Computed values

Chevrel-phase Mo3Te4 was studied in r²SCAN+SOC (remark: doubtful), where its calculated energy gap between occupied and unoccupied states equals 0.076 eV. La2ZnVO6 (R-3) was studied in Hartree-Fock, where its calculated energy gap between occupied and unoccupied states equals 13.08 eV. Within r2SCAN, Al3AsGaSb3 (Amm2) is found to have a calculated energy gap between occupied and unoccupied states of 0.176 eV. Within r2SCAN, a neutral Si-site vacancy (V_{Si}) (site 1 of 5) in GeSi5 (Cc) (periodic cell with 72 atoms) (remark: doubtful: the moment doesn't fit the electron count, so bands are partly filled on this k-mesh) is found to have a calculated energy gap between occupied and unoccupied states of 0.000 eV. A Te atom occupying an At lattice site (Te_{At}) (site 1 of 4) in At3Cd (C2) (substituted fraction x = 1/24) was studied in HSE06, where its calculated energy gap between occupied and unoccupied states equals 1.264 eV, its total spin moment m_s of the cell equals 1 μ_B and its largest single-site spin moment (m_max) equals 0.585 μ_B. LuH3 (P-3c1) was studied in AM05, where its calculated energy gap between occupied and unoccupied states equals 0.000 eV. Sc substituting for Pb in β-PbO2 (P42/mnm) (1 in 8) was studied in PBEsol+U+SOC, where its calculated energy gap between occupied and unoccupied states equals 0.000 eV. Within r²SCAN+rVV10, a Pd atom occupying a Mo lattice site (Pd_{Mo}) in scheelite-type barium molybdate (I41/a) (substituted fraction x = 1/4) is found to have a calculated energy gap between occupied and unoccupied states of 1.150 eV. Within MS0, a neutral As-site vacancy (V_{As}) (8-fold site) in As3CsZn4 (P4/mmm) (periodic cell with 32 atoms) is found to have a calculated energy gap between occupied and unoccupied states of 0.000 eV. A Bi atom occupying a Te lattice site (Bi_{Te}) (next to 4 Zn) in CdMgTe4Zn2 (P3m1) (substituted fraction x = 1/16) was studied in HSE06, where its calculated energy gap between occupied and unoccupied states equals 0.000 eV. A neutral Sn-site vacancy (V_{Sn}) (next to 2 S and 4 Se) in Ge3S2Se3Sn2 (Cm) (periodic cell with 50 atoms) was studied in LDA, where its calculated energy gap between occupied and unoccupied states equals 0.000 eV. Within HSE06, a neutral Si vacancy (next to 2 Si and 2 Sn) in Sn5Ge3Si4 (P1) (24-atom cell) is found to have a calculated energy gap between occupied and unoccupied states of 0.000 eV. Within r2SCAN, a neutral Ti-site vacancy (V_{Ti}) in lutetium titanate (C2/m) (periodic cell with 33 atoms) is found to have a calculated energy gap between occupied and unoccupied states of 0.742 eV. Zn substituting for In (site 6 of 6) in In3P2Sb (Cm) (1 in 18) was studied in PBEsol, where its calculated energy gap between occupied and unoccupied states equals 0.000 eV. A N atom occupying an O lattice site (N_{O}) in O6Ru2Sr (P-31m) (substituted fraction x = 1/18) was studied in BEEF-vdW, where its calculated energy gap between occupied and unoccupied states equals 0.000 eV. Within HSE06, neutral As on the Al site (As_{Al}) (site 1 of 3) in Al3AsGa4Sb6 (P1) (periodic cell with 42 atoms) is found to have a calculated energy gap between occupied and unoccupied states of 0.000 eV. An Au atom occupying a Si lattice site (Au_{Si}) in beta-tungsten disilicide (substituted fraction x = 1/18) was studied in LDA, where its calculated energy gap between occupied and unoccupied states equals 0.000 eV. An Al atom occupying a Ge lattice site (Al_{Ge}) in monoclinic cobalt metagermanate (substituted fraction x = 1/8) was studied in r²SCAN0, where its calculated energy gap between occupied and unoccupied states equals 1.974 eV, its total spin moment m_s of the cell equals 25 μ_B and its largest single-site spin moment (m_max) equals 3.234 μ_B. Si substituting for O in cubic SrTiO3 (Pm-3m) (1 in 24) was studied in M05-2X, where its calculated energy gap between occupied and unoccupied states equals 2.974 eV, its total spin moment m_s of the cell equals 2 μ_B and its largest single-site spin moment (m_max) equals 0.550 μ_B. A Pb atom occupying a Sn lattice site (Pb_{Sn}) (site 2 of 2) in Se8Sn2TiZr (P3m1) (substituted fraction x = 1/6) was studied in SCAN+rVV10, where its calculated energy gap between occupied and unoccupied states equals 0.200 eV. InRu2Ta (P4/mmm) was studied in WC, where its calculated energy gap between occupied and unoccupied states equals 0.000 eV. Within PBEsol, a N atom occupying a S lattice site (N_{S}) in Cu2Rb2STe (Amm2) (substituted fraction x = 1/6) is found to have a calculated energy gap between occupied and unoccupied states of 0.205 eV. Within HSE06, an Al atom occupying a Mg lattice site (Al_{Mg}) in Mg2Pb2S5Sn (C2/m) (substituted fraction x = 1/6) is found to have a calculated energy gap between occupied and unoccupied states of 0.000 eV. Within LDA, a neutral Hg-site vacancy (V_{Hg}) (site 1 of 3) in CdHg3Se5Zn (Imm2) (periodic cell with 30 atoms) is found to have a calculated energy gap between occupied and unoccupied states of 0.000 eV. Within optPBE-vdW, a neutral Cs-site vacancy (V_{Cs}) in Cs2Mn3Te4 (Ibam) (periodic cell with 36 atoms) (remark: not the ground state) is found to have a calculated energy gap between occupied and unoccupied states of 0.000 eV. Within DD-RSH-CAM, Bi substituting for Zn in KZnB3O6 (P-1) (1 in 4) is found to have a calculated energy gap between occupied and unoccupied states of 4.255 eV and a total spin moment m_s of the cell of 1 μ_B. cadmium selenide (Fm-3m) was studied in vdW-DF-cx, where its calculated energy gap between occupied and unoccupied states equals 0.000 eV. YCd2BiO6 (R3) was studied in HSE06, where its calculated energy gap between occupied and unoccupied states equals 2.592 eV. A neutral W vacancy (site 3 of 4) in W2Se3Te (P3m1) (36-atom cell) was studied in HSE06 (remark: doubtful: the moment doesn't fit the electron count, so bands are partly filled on this k-mesh), where its calculated energy gap between occupied and unoccupied states equals 0.000 eV, its total spin moment m_s of the cell equals 1 μ_B and its largest single-site spin moment (m_max) equals 0.236 μ_B. A neutral Hg-site vacancy (V_{Hg}) (site 1 of 7) in Hg7Se3Te4 (Cm) (periodic cell with 42 atoms) was studied in N12, where its calculated energy gap between occupied and unoccupied states equals 0.000 eV. A Si atom occupying a N lattice site (Si_{N}) (site 1 of 3) in AlGa3N3P (Pm) (substituted fraction x = 1/12) was studied in PBEsol (remark: doubtful: the moment doesn't fit the electron count, so bands are partly filled on this k-mesh), where its calculated energy gap between occupied and unoccupied states equals 0.000 eV. Neutral In on the P site (In_{P}) in In5NP4 (I-4) (periodic cell with 30 atoms) was studied in PBEsol, where its calculated energy gap between occupied and unoccupied states equals 0.063 eV.